Calculated properties

[r2SCAN] ordered In0.375Ga0.625N (space group Cm), germanium at the indium position (site 2 of 3), site fraction 1/6: cell length a = 10.75 Å, b lattice parameter = 6.606 Å, lattice parameter c = 5.713 Å, mean dopant–neighbour distance over the 4 closest atoms = 1.905 Å, per-atom volume change ΔV/V_0 = -1.236 %
[r2SCAN] CsK2Sb (space group Fm-3m): cell length a = 8.645 Å [experiment: a = 8.61 Å (DO3 type, cubic)]
[PBEsol] Al2Ag4La, (100) surface slab, with a thickness of about 10 Å, orientation given in the ordered crystal's own axes: cell length a = 5.416 Å, b lattice parameter = 6.963 Å, mean nearest-neighbor separation = 2.755 Å, distance between the outermost atomic planes = 9.565 Å
[r2SCAN] Ni2GeO4 (space group Fd-3m), hafnium at the nickel position, site fraction 1/8: cell length a = 8.342 Å, mean dopant–neighbour distance over the 6 closest atoms = 2.096 Å, per-atom volume change ΔV/V_0 = 4.439 %